Simulation summary

When CuAgAuPd (P4mm) is calculated with MS-PBEl, the density of states within about 0.2 eV of the Fermi level is 0.335 states/eV per atom and the mean Fermi velocity is 7.988 10⁵ m/s.
When Al₄CuAg₂Ir (P3m1) is calculated with PBEsol, the density of states within about 0.2 eV of the Fermi level is 0.234 states/eV per atom, the shear modulus (Hill average) is 40.39 GPa, the Young's modulus (Hill average) is 110.0 GPa, the elastic constant C11 is 203.8 GPa, the elastic constant C12 is 113.2 GPa and the elastic constant C13 is 90.40 GPa.
When Sn₂Cu₂PdAg₃ (Amm2) is calculated with PBEsol, the density of states within about 0.2 eV of the Fermi level is 0.338 states/eV per atom.
We ran SCAN on ordered Si₀.₅Ge₀.₂₅Sn₀.₂₅ (P3m1) and found that its density of states within about 0.2 eV of the Fermi level is 0.084 states/eV per atom.
When Si₅C₃ (R3m) (-2% uniaxial strain along [0001]) is calculated with WC, the density of states within about 0.2 eV of the Fermi level is 0.151 states/eV per atom.
When YLaSiSe (R3m) (on the lattice of LaYGeSe) is calculated with HSE06, the density of states within about 0.2 eV of the Fermi level is 0.141 states/eV per atom.
We ran r2SCAN+rVV10 on CoRuScP₂ (I4̄m2) and found that its density of states within about 0.2 eV of the Fermi level is 0.406 states/eV per atom.
When Sn₂TiSe₆ (C2/m) (-3% biaxial strain in the (001) plane) is calculated with SCAN, the density of states within about 0.2 eV of the Fermi level is 0.196 states/eV per atom.